| Formula | Symmetry | System | Functional | Remark | Electron effective mass [electron masses] |
|---|---|---|---|---|---|
| Ba4GeBr10 | I4/m, tetragonal | - | PBEsol | - | 1.30 |
| Li3Y3Pd2PtSi3 | Imm2, orthorhombic | - | GAM | doubtful: the gap is so narrow that the bands may be inverted | 0.62 |
| KNaZnCdSbAs | P3m1, trigonal | - | r²SCAN | - | 0.06 |
| hexagonal boron nitride | - | +0.5% uniaxial strain along [1-100] | non-SCC DFTB+LJ (tight binding) | - | 0.57 |
| 2H-CuAlO2 | P63/mmc | +0.5% biaxial strain in the (10-10) plane | AM05 | - | 0.63 |
| AsFCl2 | Cm, monoclinic | at 4 GPa | PBEsol+D3(BJ) | - | 0.65 |
| C10H7N3 | P-1, triclinic | +2.4% biaxial strain in the (010) plane | rVV10 | doubtful | 7.82 |
| potassium cyanide | R3m, rhombohedral | - | LDA | - | 0.83 |
| mercury tetraborate | Cmcm, orthorhombic | - | vdW-DF-C09 | - | 0.75 |
| LiCa2AgCl6 | R3, rhombohedral | at 2 GPa | LAK | - | 0.51 |
| tetragonal calcium titanium oxide perovskite | - | -1.5% uniaxial strain along [110] | PBEsol | doubtful | 0.76 |
| C4H9Cl2F3O3PSeSb | P21/c | on the lattice of C4H9Cl2F3O3PSSb | HSE06+D3(BJ) | - | 1.78 |